formula, system, functional, birefringence Δn (n_e − n_o)
rock-salt BaS, at 1.5 GPa, DFT (LDA), 0.000